Calculated properties

According to HSE, BaSrTi2O6 in Fm-3m (remark: doubtful: the cell and its end members may not have kept one structure) has an alloy formation enthalpy from the R-3c parent compounds SrTiO3 and BaTiO3 of 6.905 meV atom⁻¹.